Computed values

| Crystal | Method | Remark | Rate per path of hopping in the easiest direction (25 °C) [s⁻¹] | Rate per path of hopping in the easiest direction (100 °C) [s⁻¹] | Rate per path of hopping in the easiest direction (250 °C) [s⁻¹] | Rate per path of hopping in the easiest direction (400 °C) [s⁻¹] |
|---|---|---|---|---|---|---|
| a single Pd adatom on bare Si(100), with buckled dimers (p(2×2)) | transition-state theory on rev-vdW-DF2 with r2SCAN+rVV10's prefactor | the same calculation in r2SCAN+rVV10 missed its lab check on barriers | 61000 | 1.9e+06 | 9.8e+07 | 8.6e+08 |